Simulation summary

Crystal & Space group & Functional & Result \\
\hline
tetragonal GaCd$_{2}$AgTe$_{4}$ & I-42m, #121 & r2SCAN+rVV10 & ρ 5.86 g/cc; E$_{compound}$ − E$_{competing}$ phases 6 meV per atom; cohesive energy 2.76 eV per atom \\
orthorhombic In$_{4}$Se$_{3}$ & Pnnm, #58 & DFT (r2SCAN) & ρ 5.77 g/cc; E$_{compound}$ − E$_{competing}$ phases 18 meV per atom; cohesive energy 3.02 eV per atom \\
tetragonal AlHg$_{2}$CuSe$_{4}$ & I-42m, #121 & r2SCAN+rVV10 & ρ 6.73 g/cc; E$_{compound}$ − E$_{competing}$ phases 21 meV per atom; cohesive energy 3.00 eV per atom \\
Gd4SiS3 & I4/mmm & DFT (r2SCAN) & ρ 6.83 g/cc; E$_{compound}$ − E$_{competing}$ phases -17 meV per atom; cohesive energy 5.66 eV per atom; density of states at the Fermi level 0.37 per eV per atom \\
orthorhombic SnCu$_{2}$Tl$_{2}$Te$_{4}$ & Ibam, #72 & DFT (r2SCAN) & ρ 6.99 g/cc; E$_{compound}$ − E$_{competing}$ phases 48 meV per atom; cohesive energy 2.91 eV per atom; density of states at the Fermi level 0.21 per eV per atom \\
trigonal ZnBaO$_{2}$ & P3$_{1}$21, #152 & DFT (r2SCAN) & ρ 5.80 g/cc; E$_{compound}$ − E$_{competing}$ phases -11 meV per atom; cohesive energy 4.56 eV per atom \\
rhombohedral PbTh$_{2}$C & R-3m, #166 & DFT (r2SCAN) & ρ 11.09 g/cc; E$_{compound}$ − E$_{competing}$ phases 8 meV per atom; cohesive energy 6.07 eV per atom; density of states at the Fermi level 0.50 per eV per atom \\
rhombohedral Ga$_{3}$S & R-3m, #166 & r2SCAN+rVV10 & ρ 5.55 g/cc; E$_{compound}$ − E$_{competing}$ phases 209 meV per atom; cohesive energy 3.22 eV per atom; density of states at the Fermi level 0.28 per eV per atom \\
tetragonal Mg$_{4}$TeSe$_{2}$S & I-42m, #121 & DFT (r2SCAN) & ρ 3.19 g/cc; E$_{compound}$ − E$_{competing}$ phases 27 meV per atom; cohesive energy 3.53 eV per atom \\
orthorhombic GaTlO$_{2}$ & Ima2, #46 & DFT (r2SCAN) & ρ 8.09 g/cc; E$_{compound}$ − E$_{competing}$ phases -17 meV per atom; cohesive energy 4.22 eV per atom \\
hexagonal ZnTi$_{2}$B$_{2}$ & P-6m2, #187 & DFT (r2SCAN) & ρ 5.09 g/cc; E$_{compound}$ − E$_{competing}$ phases 107 meV per atom; cohesive energy 5.32 eV per atom; density of states at the Fermi level 0.52 per eV per atom \\
Ni3Ge2 & R-3m & DFT (r2SCAN) & ρ 8.24 g/cc; E$_{compound}$ − E$_{competing}$ phases 6 meV per atom; cohesive energy 4.61 eV per atom; density of states at the Fermi level 0.60 per eV per atom \\